DFT results

Zr3Nb3Pt2 [R32, rhombohedral] by LDA (remark: doubtful: it includes the strain energy of another functional's geometry) => energy of mixing ΔE_mix (reference states: Nb3Pt and Zr3Pt, both in space group Pm-3n) -11.09 meV atom⁻¹